Simulation summary

formula & symmetry & case & method & result \\
\hline
lithium metatantalate (LiTaO$_3$) & R3c, no. 161 & LiNbO3-type structure, in hydrostatic tension & r²SCAN & bond distance r_Li–O (bond with the largest elongation, mean linear strain 5.4%) 2.499 Å; bond distance r_Li–O (bond with the largest elongation, mean linear strain 6%) 2.587 Å; bond distance r_Li–O (bond with the largest elongation, mean linear strain 8%) 2.962 Å \\
LN (LiNbO$_3$) & R3c, no. 161 & LiNbO3-type structure, in shear on (01-12) along [01-1-1], other stresses relaxed & r²SCAN & bond distance r_Li–O (bond with the largest elongation, shear strain 0%) 2.238 Å; bond distance r_Li–O (bond with the largest elongation, shear strain 1.4%) 2.248 Å; bond distance r_Li–O (bond with the largest elongation, shear strain 3.5%) 2.261 Å; bond distance r_Li–O (bond with the largest elongation, shear strain 7%) 2.281 Å; bond distance r_Li–O (bond with the largest elongation, shear strain 10.5%) 2.329 Å; bond distance r_Li–O (bond with the largest elongation, shear strain 12.2%) 2.370 Å \\